* diamond (carbon), substitutional cadmium dopant (Cd(C)), q = -1, S = 1/2, approximately C_3v symmetry: DD-PBE0 on HSE06 geometries total spin population on the C atoms 0.88 electrons, total spin population on the Cd atoms 0.12 electrons
* monoclinic gallium(III) oxide, iron substituting for gallium paired with magnesium substituting for gallium (Fe(Ga)–Mg(Ga)), charge -1, spin 5/2, on the Ga site with 6 O at a mean 2.00 Å and the Ga site with 6 O at a mean 2.00 Å, about C1 symmetry, nucleus: Mg with 6 O at 2.00 to 2.14 Å, part of the defect, 3.01 Å from the atom with the most spin: PBEsol on HSE06 geometries (remark: the isotropic part lacks core polarization) ²⁵Mg isotropic hyperfine coupling constant -0.44 MHz, b(²⁵Mg) = (A∥ − a)/2 -0.18 MHz
* orthorhombic IrSi (iridium monosilicide) in Pnma, argon interstitial (Arᵢ), most stable site, Ar next to 4 Ir and 5 Si, host Si/Ir displaced off the lattice sites: r2SCAN lowest of the three local vibrational mode energies of Ar (host atoms fixed) 23 meV, ħω_2 of Ar in the frozen host (ω1 ≤ ω2 ≤ ω3) 25 meV, vibrational quantum hν of Ar in a rigid host (stiffest of three modes) 35 meV
* glassy La₂Si₂O₇, over an ensemble of 5 cells of 110 atoms: r²SCAN+rVV10 (remark: a learned potential made the glass) density 4.71 g/cm³
* indium gallium oxide (amorphous, 2 In per 1 Ga), Ga atom (bonded to 5 O; to 4 O without the defect; 3.25 Å from the defect) at an O vacancy (charge +2; the missing O was bonded to 2 In and 1 Ga; nearest metals Ga at 2.0 Å, In at 2.3 Å, In at 2.5 Å, Ga at 2.7 Å and In at 3.0 Å): LAK on r²SCAN geometries (remark: such values missed their lab check; a learned potential made the glass; the sign means little, as η is near 1) NQCC C_Q for Ga-71 -21.6 MHz
* amorphous In-Ga-Zn oxide (In:Ga:Zn = 2:1:2), In atom (with a share of the trapped electrons; neighbours O at 2.07, 2.12, 2.27 and 2.43 Å; nearest metal Zn at 2.56 Å; 2.67 Å from the defect) at interstitial H (charge -1; as a hydroxyl; nearest metals Zn at 2.4 Å, Zn at 2.5 Å, In at 2.7 Å, In at 2.9 Å and In at 3.0 Å): r2SCAN (remark: not checked against measurements; a learned potential made the glass; it may ionize in a larger cell; metals trap two of the electrons, and in HSE06 such forms are almost never as stable as charge +1; includes a lasting rearrangement of the glass; without the cell's charged background, about 0.2 eV higher per unit of positive charge; with the core hole its sign may differ) initial-state ΔBE(In 1s) vs. the In mean in the defect-free film -0.22 eV, initial-state In 1s core-level binding energy shift relative to the same atom in the defect-free structure 0.13 eV
* exchange reaction MoI₄(g) + SiH₂Cl₂(g) → MoHI₃(g) + SiHCl₂I(g): transition-state theory with Eckart tunneling on ωB97M-V//ωB97X-D3(BJ) (ωB97X-V for some structures) (remark: not checked against measurements) common logarithm of the limiting high-pressure reaction probability per collision at 100 °C -17.5, common logarithm of the limiting high-pressure reaction probability per collision at 200 °C -15.0, common logarithm of the limiting high-pressure reaction probability per collision at 300 °C -13.3, common logarithm of the limiting high-pressure reaction probability per collision at 400 °C -12.1
* α-cristobalite SiO2(101) with 4.9 single silanols per nm², C atom (in CH6AlN2; bonded to 3 H and Al) of the adsorbed product of the step O-AlMe2* + N2H4 → O-AlMe(NHNH2)* + CH4 (earlier: AlMe3 monomer binds at O-H and loses Me as CH4), coverage 0.61 per nm²: PBEsol ΔSCF on r²SCAN+rVV10 geometries (remark: its lab check passed, but had no case like this; the product may have lower forms) C 1s binding energy (referenced to the vacuum level of the adsorbate-free surface, calibrated to one measured line) 289.41 eV
* 4H-SiC in P63mc, Mg on Si's site next to O on C's site, in its lowest form at each charge: r2SCAN (remark: not checked against measurements) lowest eigenvalue of the elastic dipole tensor in charge state 0 (positive for lattice expansion) 3.9 eV, intermediate eigenvalue of the elastic dipole tensor in charge state 0 (positive for lattice expansion) 6.6 eV, largest principal value of the elastic dipole tensor in charge state 0 (positive for lattice expansion) 7.5 eV
* 2H-tungsten disulphide in P6₃/mmc, tungsten vacancy paired with the hydrogen interstitial (V(W)–Hᵢ), 2H polytype, at the measured lattice, charge -2, Cs symmetry, local vibrational mode: the 3rd highest of 3, a bend or wag of H across its bond to S: RPBE harmonic wavenumber ν̃ 653 cm^-1
* otherwise H-terminated Si(110), band of the Si-H stretch of SiH2 bonded to C and Ge (2 modes per cell) at the reacting site after the step SiH3CH3(g) → SiH2CH3* + H* (at two bonded surface atoms (bare Ge and bare Ge)), lateral cell size 1.3 nm²: r²SCAN+rVV10 (remark: the product may have lower forms) mean internuclear distance r of the bonds taking part in the stretch 1.485 Å, Cartesian force constant of the bonded pair projected onto the bond axis 16.5 eV/Å²
* bare Mo(110), band of the bend of CH bonded to two C and two Mo (mixed with the skeletal bend at CH bonded to two C and two Mo; the 7th highest in wavenumber of 7 such; 3 modes per cell) at the reacting site after the step RuCp2 → Ru(C5H5)* + C5H5*, 1.1 nm² cell: PBEsol (remark: not checked against measurements; the product may have lower forms) out-of-plane IR intensity per cell 1.6 km/mol
* gas-phase protolysis MoH2(EtCp)2 + HI → MoH(EtCp)2I + H2: transition-state theory with Eckart tunneling on r²SCAN-D4//ωB97X-D3(BJ) (remark: the same calculation in ωB97M-V missed its lab check on rates) decadic logarithm of the reaction rate constant in cm³ per molecule per second at 100 °C in the high-pressure limit -22.9, decadic logarithm of the reaction rate constant in cm³ per molecule per second at 200 °C in the high-pressure limit -20.9, decadic logarithm of the reaction rate constant in cm³ per molecule per second at 300 °C in the high-pressure limit -19.6, decadic logarithm of the reaction rate constant in cm³ per molecule per second at 400 °C in the high-pressure limit -18.6
* I41/amd TiO₂ (anatase) as a freestanding (101) slab 6 cation layers thick, 2 × 1 lateral supercell, no passivation, Sc_Ti ×2 and V_O ×1 per 39 Å² cell, dopants in the mid-slab layers: r²SCAN+rVV10 (remark: not checked against measurements; the k-mesh can miss a band edge) ionisation energy on the higher-vacuum-level side 7.77 eV, IE (lower-E_vac face) 7.50 eV, electron affinity of the surface with the higher vacuum level 4.99 eV, electron affinity Eea of the termination with the lower vacuum energy 4.72 eV, computed energy gap (counting any surface states) 2.78 eV
* polar Pca2₁ Hf₀.₅Zr₀.₅O₂ containing Tb on 6.25% of cation sites together with compensating O-site vacancies on 1.56% of O sites, stress-free cell, one SQS of composition Hf₁₅Zr₁₅Tb₂O₆₃, uniform +P to -P reversal, polar ↔ spacer layers: LDA (remark: not checked against measurements) switching barrier Eb 42.3 meV per formula unit, energy offset of the reversed-polarization state from the starting state, without dopant migration 19.0 meV per formula unit, Ps = ΔP/2 along the c axis 51.0 μC/cm²
* diffusion of the pair of substitutional Ta and a vacancy on Si sites along the (114)[1-10] symmetric tilt grain boundary in C11b WSi2: PBEsol (remark: not checked against measurements) migration energy along [11̄0] 2.75 eV, migration energy along [221̄] 4.77 eV, lowest activation energy for migration along the boundary minus that in the bulk 1.35 eV
* Ni-site Co in the Σ5 (210)/[001] symmetric tilt GB of NiAl with the CsCl structure, areal solute density 5.45 atoms/nm²: PBEsol + Landauer transport (remark: the same calculation in r2SCAN missed its lab check on pure metals' clean boundaries; the solute hardly binds there; the solute's site lies off the boundary plane; what a magnetic solute adds depends strongly on the functional; the functionals differ on the solute's moment; may not be converged; its magnetic state is unsure) added area-specific resistance vs. the undoped boundary 0.236 fΩ m², area-specific resistance 1.02 fΩ m², mean reflection coefficient for electrons 51.0 %, conductance per area from the Landauer formula 0.5006 ×10¹⁵ S/m²
* cubic RhAl (rhodium aluminide) in Pm3̄m, vacancy-mediated migration of zinc, substitutional on the Al site, paired with an Al vacancy, chemical potentials limited by the elemental phases or spontaneous vacancy formation, competing compounds neglected: r2SCAN (remark: this method missed its lab check; diffusion in real samples may be far faster) Ea for diffusion, equilibrium cv, Rh-rich 2.25 eV, Ea for diffusion, equilibrium cv, Al-rich 4.04 eV
* gallium zinc oxide (amorphous, 1 Ga per 1 Zn), O atom (bonded to 3 Ga; 2.49 Å from the defect) at an O vacancy holding two H (charge 0; as two H on metals; the missing O was bonded to 2 Ga and 1 Zn; nearest metals Ga at 1.7 Å, Ga at 2.0 Å, Zn at 2.4 Å, Zn at 3.0 Å and Zn at 3.3 Å): r2SCAN (remark: not checked against measurements; a learned potential made the glass; with the core hole its sign may differ) initial-state ΔBE(O 1s) vs. the O mean in the defect-free film -0.22 eV, initial-state O 1s core-level binding energy shift relative to the same atom in the defect-free structure -0.38 eV
* indium gallium oxide (amorphous, 1 In per 5 Ga), O atom (bonded to 1 In and 2 Ga; 3.77 Å from the defect) at an O vacancy (charge 0; the missing O was bonded to 1 In and 2 Ga; nearest metals In at 1.4 Å, Ga at 1.5 Å, Ga at 2.5 Å, In at 3.4 Å and Ga at 3.6 Å): r2SCAN (remark: not checked against measurements; a learned potential made the glass; with the core hole its sign may differ) initial-state ΔBE(O 1s) vs. the O mean in the defect-free film -0.06 eV, initial-state O 1s core-level binding energy shift relative to the same atom in the defect-free structure -0.28 eV
* GaAlAs2 (P-4m2) with Be on 6.25% of the Al sites (6.8×10²⁰ cm⁻³), ordered alloy, periodic array of neutral dopants, at the undoped r2SCAN lattice, no spin-orbit coupling: LAK on r²SCAN geometries (remark: not checked against measurements) εv − εF for the undoped host with a jellium background at matched hole concentration 0.185 eV
* m-hafnia, niobium substituting for hafnium paired with the hydrogen interstitial (Nb(Hf)–Hᵢ), charge -1, spin 1/2, about C1 symmetry, nucleus: Hf with 7 O at 2.07 to 2.26 Å, 3.5 Å from the atom with the most spin: DD-PBE0 on HSE06 geometries (remark: hardly checked against measurements for such a metal; the isotropic part lacks core polarization) ¹⁷⁷Hf isotropic hyperfine parameter a_iso 7.54 MHz, ¹⁷⁷Hf dipolar HFC A_dip (A∥ = A_iso + 2A_dip) -0.19 MHz
* monoclinic zirconium dioxide in P2₁/c, calcium substituting for zirconium paired with tantalum substituting for zirconium (Ca(Zr)–Ta(Zr)), charge -2, spin 1/2, about C1 symmetry, nucleus: O with 3 Zr at 2.10 to 2.31 Å and 1 Ta at 2.24 Å, 2.24 Å from the atom with the most spin: r²SCAN on HSE06 geometries ¹⁷O quadrupole coupling constant -1.17 MHz, site spin magnetisation (Voronoi-cell integration) 0.038 electrons
* zincblende SiGe, manganese substituting for silicon (Mn(Si)), an ordered alloy, charge 0, spin 3/2, about C3v symmetry, nucleus: Ge with 4 Si at 2.40 to 2.41 Å, 6.05 Å from the atom with the most spin, mean of 6 alike: HSE06 (remark: may be spin-contaminated; sensitive to the k-mesh; the isotropic part lacks core polarization) ⁷³Ge hyperfine principal value A1 (ordered by increasing magnitude) 0.16 MHz, intermediate-magnitude principal value of the ⁷³Ge hyperfine tensor 0.19 MHz, ⁷³Ge A-tensor eigenvalue of largest magnitude 1.79 MHz
* a shorted capacitor of polar (Pca21) Hf0.5Zr0.5O2 (001) between O-ended RuO2(100) electrodes, 8 cation planes thick, ordered alloy, rutile RuO2 strained to fit the film, abrupt single-domain model, polarization counted from cubic fluorite, with 1/2 H added for each outermost cation at its top interface, polarized toward the top interface, at the interface that the polarization points toward: r²SCAN+rVV10 (remark: not checked against measurements; an electrode reconstructed; the film reconstructed here) interfacial H–O contact density (H in the film, O in the electrode) 1.3 per nm², shortest distance from a film hydrogen atom to an electrode oxygen atom 0.98 Å, mean interfacial bond length between film H and electrode O 0.98 Å, interfacial O–Ru contact density (O in the film, Ru in the electrode) 6.3 per nm², shortest distance from a film oxygen atom to an electrode ruthenium atom 1.98 Å, mean interfacial bond length between film O and electrode Ru 2.04 Å
* hexagonal La2O3 in P-3m1, Zn on La's site, charge -2, spin 1/2, about Cs symmetry: HSE06 (remark: this charge is never the stable one) total spin population on the La atoms 0.15 electrons, total spin population on the O atoms 0.37 electrons, total spin population on the Zn atoms 0.48 electrons
* bare Ta(110), ordered monolayer of the thiol C12H10S (R-SH → RS* + ½ H2, R = biphenyl-4-yl), 3.72 molecules per nm², 2 per cell: optB88-vdW on rev-vdW-DF2 geometries (remark: not checked against measurements; a packing with broken molecules is lower, so the layer may not last) average reaction energy per adsorbate (uncoated surface and gas as reference, negative = favourable) -3.54 eV
* monoclinic InGaZnO₄ (IGZO) in P2/m, magnesium substituting for zinc paired with nitrogen substituting for oxygen (Mg(Zn)–N(O)), ordered cations, at the O site with nearest neighbours 2 Ga + 2 Zn (d_avg = 2.03 Å), spin moment 1 μB in the 0 charge state and 0 μB in the -1 charge state: DD-r²SCAN (remark: the pair isn't bound at some charges; such values missed their lab check) optical ionization energy (vertical) for electron detrapping from charge -1 2.57 eV, photon energy of vertical emission on hole capture at charge -1, if radiative 1.51 eV, vertical photoionization energy for hole emission from charge state 0 4.07 eV
* gas-phase dissociative electron attachment e⁻ + InCp3 → InCp2 + Cp⁻: r²SCAN-D4//ωB97X-D3(BJ) (remark: not checked against measurements) 0 K thermochemical threshold energy 0.22 eV
* elementary step CCHCHCHC* → CHCHCHC* + C* on the Al/Cu-terminated (101) surface of θ-CuAl₂: RPBE//rev-vdW-DF2 (remark: the surface itself rearranges) transition-state energy relative to the adsorbed reactant 0.96 eV
* Ga on Al's site near the interface of Al2O3 on GaN(0001), 4.9 Å into the amorphous Al2O3 from interface 2, the N face, (000-1), of GaN against Al2O3, at a site bonded to 5 O, Fermi level at the VBM of GaN, against α-Ga and fcc Al: r2SCAN (remark: one site in one model; not checked against measurements) E_f (q = 0) 3.09 eV
* unsupported (101) nanosheet comprising 12 cationic layers of orthorhombic Pca21-Hf₀.₅Zr₀.₅O₂, P ∥ c, alt. Hf/Zr planes, 1×2 cell, 1 O²⁻ per 74 Å² relocated from (−) face to (+) face: one-shot HSE06 on r²SCAN+rVV10 orbitals and geometries (remark: not checked against measurements; the k-mesh can miss a band edge) electron affinity E_vac − EC on the side with positive bound polarization charge 2.32 eV